Formula & Symmetry & Method & Result \\
\hline
CsLiZrBr6 & P-31c & r2SCAN+rVV10 & average QTAIM charge of Cs 0.88 e; average QTAIM charge of Li 0.91 e; average QTAIM charge of Zr 2.30 e; average QTAIM charge of Br -0.68 e \\
ordered Rb$_{0.5}$K$_{1.5}$Te & P$\bar{4}$m2 & r2SCAN+rVV10 & valence-band separation E$_{v1}$ − E$_{v2}$ 0.00 eV \\
tetragonal TiPd$_{6}$Tl & P4/mmm & r²SCAN & titanium 3d occupation number per atom 2.6; barycentre of the filled part of the Ti 3d band referenced to the Fermi energy -2.55 eV; palladium 4d occupation number per atom 9.3; barycentre of the filled part of the Pd 4d band referenced to the Fermi energy -2.75 eV; thallium 6s occupation number per atom 1.4; barycentre of the filled part of the Tl 6s band referenced to the Fermi energy -6.74 eV \\
cubic ZrTaCo$_{4}$ & F$\bar{4}$3m & r²SCAN & elastic constant C$_{11}$ 282 GPa; elastic constant C$_{12}$ 158 GPa; elastic constant C$_{44}$ 95.2 GPa \\
Hf4GaAlC2 & P-6m2 & r²SCAN & E$_{f}$ -0.8 eV/atom \\
monoclinic KPbCuBr$_{5}$ & C2/c & r2SCAN+U+rVV10 & average QTAIM charge of K 0.87 e; average QTAIM charge of Pb 1.21 e; average QTAIM charge of Cu 0.79 e; average QTAIM charge of Br -0.57 e \\
monoclinic MnFe(PO$_{4}$)$_{2}$ & P2$_{1}$/m & r2SCAN+U & elastic constant C$_{44}$ 43.9 GPa; elastic constant C$_{55}$ 52.1 GPa; elastic constant C$_{66}$ 25.2 GPa; elastic constant C$_{15}$ -2.7 GPa; elastic constant C$_{25}$ -6.8 GPa; elastic constant C$_{35}$ -1.7 GPa \\
triclinic C$_{14}$H$_{12}$F$_{2}$N$_{2}$O$_{3}$ & P$\bar{1}$ & r2SCAN+rVV10 & m$_{e}$* 26.00 m₀ \\